## (2×1)-reconstructed Si(100) surface with each dimer atom capped by one H, C atom (in C4H10O2Sb; bonded to 2 H, O and C; one of 2 alike) of the adsorbed product of the step Si-H* + Sb(OEt)3 → Si-Sb(OEt)2* + EtOH, surface coverage 0.85 nm⁻²
r²SCAN on r²SCAN+rVV10 geometries results
remark: the product may have lower forms; less sure, as electrons probably drifted into a level that the hole pulls down
atoms-in-molecules (AIM) charge on C with the core vacancy present and its charge counted: -0.58 e
gain in QTAIM electron population of the adsorbate due to the core hole (exaggerates the charge transfer): 0.21

## bare α-quartz SiO₂(0001) surface closed by Si–O–Si bridges, C atom (bonded to H, O and 2 C) of intact adsorbed AlMe2(OiPr), surface coverage 0.70 nm⁻²
r²SCAN on r²SCAN+rVV10 geometries results
ground-state Bader charge of C: 0.49 e
atoms-in-molecules (AIM) charge on C with the core vacancy present and its charge counted: -0.57 e
gain in QTAIM electron population of the adsorbate due to the core hole (exaggerates the charge transfer): 0.09

## TaN [P6̄2m], carbon hopping between interstitial positions, C substitutional on a N site by kick-out in the ground state, highest saddle of 3D migration, C coordinated by 1 N
r2SCAN results
C Bader charge: -0.73 e
volume of the C atom's Bader basin: 7.9 Å³

## α-Al₂O₃ (0001) (hydroxylated, bridging OH: 15.3 nm⁻²), C atom (bonded to H, 2 C and Mg; one of 3 alike) of intact adsorbed MgCp2, surface coverage 0.73 nm⁻²
r²SCAN on r²SCAN+rVV10 geometries results
remark: partly dissociated, with a bond stretched by over 18%
ground-state Bader charge of C: -0.21 e
atoms-in-molecules (AIM) charge on C with the core vacancy present and its charge counted: -1.30 e
gain in QTAIM electron population of the adsorbate due to the core hole (exaggerates the charge transfer): 0.08
peak-to-peak variation of the initial-state carbon 1s shift among like atoms: 0.08 eV